Calculated properties

Crystal & System & Functional & Remark & Result \\
\hline
interstitially incorporated W in amorphous W$_{50}$Si$_{20}$N$_{30}$ & relaxed from the largest voids, mean over sites & PBEsol on r2SCAN geometries & the same calculation in r2SCAN missed its lab check; a learned potential made the glass; other atoms move most in some hops; single hops understate the barrier to diffusion & E$_m$ of the easiest single hop 1.76 eV \\
interstitially incorporated Be in amorphous TiB$_2$ & relaxed from the largest voids, mean over sites & PBEsol on r2SCAN geometries & the same calculation in r2SCAN missed its lab check; a learned potential made the glass; the glass settled further at some sites; other atoms move most in some hops; single hops understate the barrier to diffusion & E$_m$ of the easiest single hop 0.81 eV; transition-state solution energy for the easiest hop, relative to bulk beryllium 0.61 eV \\
interstitially incorporated Li in amorphous Ru$_{37}$Ta$_{37}$N$_{26}$ & relaxed from the largest voids, mean over sites & PBEsol on r2SCAN geometries & the same calculation in r2SCAN missed its lab check; a learned potential made the glass; single hops understate the barrier to diffusion & E$_m$ of the easiest single hop 0.87 eV; transition-state solution energy for the easiest hop, relative to bulk lithium 0.55 eV \\
interstitially incorporated Ag in amorphous Ir$_{45}$Ta$_{55}$ & relaxed from the largest voids, mean over sites & DFT-r2SCAN & this method missed its lab check; a learned potential made the glass; other atoms move most in some hops; single hops understate the barrier to diffusion & E$_m$ of the easiest single hop 2.28 eV \\